Zn2HgMgTe4 [P3m1, trigonal]; DFT-r2SCAN; volume 31.5 A^3/atom
WTiN [I4_1md, tetragonal]; DFT-HSE06; calculated energy gap 0.00 eV
CuMgAs [Pnma, orthorhombic], neutral Mg vacancy (8-fold site), 48-site supercell, all Δμ = 0 relative to the elemental phases; PET-OMAD-S (machine-learned potential); defect formation enthalpy ΔH_f 1.14 eV
In2TaTi3C2 [P3m1, trigonal], (11-20) surface, 7.8 Å thick; vdW-DF3-opt1; E_vac − E_F 3.78 eV
Ni3Pt2CoFe [P2/m, monoclinic]; MACE-MPA-0 (machine-learned potential); polycrystalline shear modulus in the Voigt-Reuss-Hill approximation 86.23 GPa; Young's modulus E in the Hill approximation 227.0 GPa; max. Γ phonon freq. (computed cell) 267.2 cm^-1; alloy formation enthalpy from the R-3m parent compounds Co2Pt2Ni3 and Fe2Pt2Ni3 -13.07 meV per atom; VRH Poisson's ratio 0.316; aggregate compressional wave velocity V_P 5.053 km s⁻¹
Fe6SiGe2 [P-62m, hexagonal]; DFT-PBEsol; a-axis lattice constant 6.443 Å; lattice parameter c 2.939 Å; theoretical density 7.991 g/cm3; mean nearest-neighbor separation 2.358 Å; Ge–neighbour distance averaged over the 9 closest atoms 2.454 Å
ZnMo2 [P-3m1, trigonal], (10-10) surface, 7.7 Å thick; PBEsol+DMFT; long-time d-shell moment in the paramagnet (maximum over sites) 0.276 μ_B; maximum instantaneous local moment of a d shell 1.840 μ_B; mass enhancement m*/m 1.187
Cu2TeBr6 [R-3, rhombohedral], atomically thin sheet, layer count 2; r2SCAN+D3(BJ); ionization energy 5.97 eV
Sn4In2NiSc2 [Cmmm, orthorhombic], (100) surface, 8.5 Å thick; DFT (LDA); E_vac − E_F 4.41 eV
InNi2Lu2 [P4/mbm, tetragonal]; SevenNet-0 (machine-learned potential); volume 19.0 A^3/atom
BiCs2F6 [P-3m1, trigonal], (10-10) surface, 22.4 Å thick; DFT-PBEsol; surface energy 0.13 J m⁻²
Nb5TaAs2P4 [P1, triclinic], Ti-for-Ta substitution, 1 in every 4 substituted; DFT-HSE06; ΔE_sub -0.22 eV
Y4CTe2 [C2/m, monoclinic], (001) surface, 21.8 Å thick; MS-PBEl; E_vac − E_F 2.63 eV
ordered Hf0.2Zr0.8N [I4/mmm, tetragonal]; LDA (VWN); mean density of states in a window of roughly ±0.4 eV centred on E_F 0.323 states/eV per atom
ordered Si0.5Sn0.5 [Pnnm, orthorhombic], (110) surface, hydrogen-terminated film, 9.8 Å thick; mBEEF; ionization energy 5.23 eV
InAgLa4 [P4/mmm, tetragonal], (110) surface, 8.3 Å thick; r2SCAN+D3(BJ)-ATM; surface energy 0.86 J m⁻²
Nb2Zr2C3 [C2/m, monoclinic], (001) surface, 10.7 Å thick; MS-PBEl (remark: doubtful: it includes the strain energy of another functional's geometry); surface energy 2.23 J m⁻²
NbMo3S4Se4 [P-6m2], neutral S-on-Se antisite (next to 3 Mo), 36-atom cell; GFN1-xTB (tight binding) (remark: doubtful: it relaxed to a cell whose proportions differ from the given one's by over 8%); mean density of states in a window of roughly ±0.4 eV centred on E_F 0.344 states/eV per atom
InFeCo2 [Immm, orthorhombic]; r2SCAN+rVV10; mean density of states in a window of roughly ±0.4 eV centred on E_F 0.637 states/eV per atom; spin polarization around the Fermi energy -46.69 %; maximum site-projected spin moment 3.054 μ_B
ZnTi3N [P6_3/mmc, hexagonal], (10-10) surface, 9.8 Å thick; DFT-HSE06; calculated energy gap 0.00 eV
K2Po [Fm-3m, cubic], neutral Po vacancy, polonium-rich, 24 atoms/cell; PET-MAD-S 1.6 (machine-learned potential); defect formation enthalpy ΔH_f 3.78 eV
Ti4CrC2N3 [R3m], S substituting for N (site 1 of 3), 1 in 12; DFT-PBEsol; mean density of states in a window of roughly ±0.4 eV centred on E_F 0.429 states/eV per atom; spin polarization around the Fermi energy 5.21 %; maximum site-projected spin moment 2.095 μ_B
AgY3Ca3S8 [R-3m, rhombohedral], neutral Ca vacancy, 30-atom supercell; DFT-PBEsol (remark: doubtful: the moment doesn't fit the electron count, so bands are partly filled on this k-mesh); total spin moment m_s of the cell 0.500 μ_B; maximum site-projected spin moment 0.060 μ_B
AlMgB4 [P6/mmm, hexagonal], Tl-for-Al substitution, 1 in every 4 substituted; DFT-PBEsol; ΔE_sub 5.15 eV